compound  case  functional  remark  sole stable charge state within the Al$_{0.25}$Ga$_{0.75}$N band gap [e]
an O vacancy with added 2 F near the interface of Al2O3 on Al0.25Ga0.75N(0001)  1.1 Å into the amorphous Al2O3 from interface 2, the N face, (000-1), of Al0.25Ga0.75N against Al2O3  r2SCAN  one site in one model; shallow levels aren't counted  0.00